Calculated properties

According to HISS, a regular Si-Si bond with added 2 F near the interface of SiO2 on relaxed Si0.25Ge0.75(001) (0.7 Å deep in Si0.25Ge0.75, measured from interface 2) (remark: one site in one model; shallow levels aren't counted) has a charge state stable throughout the band gap of Si0.25Ge0.75 of 0.00 e.